Hf2GeSiO8 (I-4), at 6 GPa; PBE0@PBE; computed electronic band gap: 7.5 eV
PbTe3S (Cm); LDA; computed electronic band gap: 0.0 eV
YAl3Sb4 (Pmm2); LDA; computed electronic band gap: 0.0 eV
wurtzite MgTe (P63mc); PBE0@PBE; computed electronic band gap: 3.8 eV [measured: band gap 3.49 eV (β, wurtzite, direct)]
Cu2PbSnSe4 (I-4); LDA; computed electronic band gap: 0.0 eV
MgIn2S4 (magnesium indium sulfide) (Fd-3m); PBEsol; computed electronic band gap: 1.7 eV
MoSi2-type Au2Al (I4/mmm), -1% uniaxial strain along [001]; PBEsol; computed electronic band gap: 0.0 eV [measured: unstrained Au2Al (phase not stated): band gap 0 eV (metallic, no gap)]
diamond (carbon), +2.4% (001) biaxial strain; PBEsol0; computed electronic band gap: 5.1 eV [measured: unstrained C (diamond, Fd-3m): band gap 5.4 eV (0 K)]
calcite-type magnesium carbonate; optB88-vdW; computed electronic band gap: 4.9 eV
rock salt zinc oxide (Fm-3m); GW (G0W0 from PBE); computed electronic band gap: 2.2 eV [measured: ZnO (hexagonal): band gap 3.3 eV (298 K, direct, approximate)]
Cu3PAs (Pmm2); PBEsol; computed electronic band gap: 0.0 eV
Ge3N4 (P31c), -2.25% uniaxial strain along [1-100], other dimensions held; PBEsol; computed electronic band gap: 2.5 eV
TiPBr (P3m1), -1.5% (0001) biaxial strain; LDA; computed electronic band gap: 1.0 eV
NiZrF6 (Fm-3m); r2SCAN; computed electronic band gap: 3.3 eV
YIn2AlO6 (R3); HSE06@PBE; computed electronic band gap: 3.9 eV
WMoAl10 (P312), uniaxially strained by +1% along [1-100]; PBE; computed electronic band gap: 0.0 eV
GeSi3C4 (Cm), sheared by +1.5% between the [001] and [010] axes; PBE; computed electronic band gap: 2.3 eV
InAlSb2 (P-4m2), uniaxially strained by +0.5% along [100]; GW (G0W0 from LDA); computed electronic band gap: 0.9 eV
Ta4NbMo3C4 (Pm); LDA; computed electronic band gap: 0.0 eV
BaSrTi2O6 (BST50) (Pmm2); PBE; computed electronic band gap: 1.9 eV [measured: Ba0.5Sr0.5TiO3 (alloy, Pm-3m): optical gap 3.05 eV (film, spin-coated at 5500 rpm on Si, annealed at 850 C, Tauc plot from reflectance)]
Ba2FeTaO6 (P4/mmm), -4.5% uniaxial strain along [110]; r2SCAN (remark: not the ground state); computed electronic band gap: 0.0 eV
Mn4Co4CN (P4/mmm); HSE06; computed electronic band gap: 0.0 eV
IrMnS4 (P21/c); PBEsol; computed electronic band gap: 0.0 eV
ScN (scandium nitride) (P6_3/mmc); B3PW91; computed electronic band gap: 1.8 eV [measured: ScN (Fm-3m): band gap 0.9 eV]